{"formula": "amorphous SiO2 with 4.1 Si-CH3 per nm²", "case": "surface C atom (bonded to 3 H; 1.3 Å below the adsorbate-free surface's top heavy atom) beside reacted atomic Cl (bonded to the surface, from which CH3 came loose), coverage 0.69 per nm²", "xc": "HSE06 ΔSCF on r2SCAN+rVV10 geometries", "remark": "its lab check passed, but had no case like this; one small patch, and a learned potential made the glass; other products may be lower; about the mean of a spin-split line", "C 1s binding energy (referenced to the vacuum level of the adsorbate-free surface, calibrated to one measured line) [eV]": 290.36}
{"formula": "bare Ru(0001)", "case": "C atom (in C11H13Hf; bonded to H, 2 C and Hf; one of 8 alike) of reacted HfCp2Me2 (split into C11H13Hf (on Ru) and CH3 (on Ru)), coverage 0.99 per nm²", "xc": "PBEsol ΔSCF on r2SCAN+rVV10 geometries", "remark": "its lab check passed, but had no case like this; other products may be lower; a charge-transfer final state, so the main line may lie higher", "C 1s XPS peak position on a Fermi-referenced binding-energy scale calibrated with one measured line [eV]": 284.94}
{"formula": "hydroxylated monoclinic HfO2(-111), with 2.3 terminal OH and 2.3 bridging OH per nm²", "case": "C atom (bonded to 3 H and Ga; C-Ga 1.99 Å; one of 2 alike) of intact adsorbed GaMe3, coverage 0.76 per nm²", "xc": "r2SCAN ΔSCF on r2SCAN+rVV10 geometries", "remark": "its lab check passed, but had no case like this", "C 1s binding energy (referenced to the vacuum level of the adsorbate-free surface, calibrated to one measured line) [eV]": 288.34}